RPA@r²SCAN run on ordered Al0.5Ga1.5CO [Fmm2, No. 42] finished: Al2CO–Ga2CO mixing energy (P-4m2 endmembers as reference) = -7.065 meV per atom